Cu2HfTeSe2 (C2/m, no. 12) was studied in DFT-r2SCAN, where its electric field gradient Vzz at Hf equals -14.0 ×10²¹ V/m², its ηQ(Hf) equals 0.03, its absolute value of the nuclear quadrupole coupling constant of hafnium equals 1137 MHz, its Hf NQR frequency ν_NQR (highest line) equals 244 MHz, its electric field gradient Vzz at Te equals 14.9 ×10²¹ V/m² and its ηQ(Te) equals 0.54.
Within r²SCAN+rVV10, BaSnH2Cl8 (P-1, no. 2) is found to have an electric field gradient Vzz at Ba of -11.3 ×10²¹ V/m², a ηQ(Ba) of 0.09, an absolute value of the nuclear quadrupole coupling constant of barium of 64.3 MHz, a Ba NQR frequency ν_NQR (highest line) of 32.2 MHz, an electric field gradient Vzz at Sn of 6.83 ×10²¹ V/m² and a ηQ(Sn) of 0.77.
BaN2Br2 (P-3m1) was studied in r²SCAN+rVV10, where its electric field gradient Vzz at Ba equals 4.31 ×10²¹ V/m², its ηQ(Ba) equals 0.00, its absolute value of the nuclear quadrupole coupling constant of barium equals 24.6 MHz, its Ba NQR frequency ν_NQR (highest line) equals 12.3 MHz, its electric field gradient Vzz at N equals -10.7 ×10²¹ V/m² and its ηQ(N) equals 0.00.
Hf3MoZn2 (Cmmm) was studied in DFT-r2SCAN, where its electric field gradient Vzz at Mo equals 4.07 ×10²¹ V/m², its ηQ(Mo) equals 0.90, its absolute value of the nuclear quadrupole coupling constant of molybdenum equals 2.16 MHz and its Mo NQR frequency ν_NQR (highest line) equals 0.582 MHz.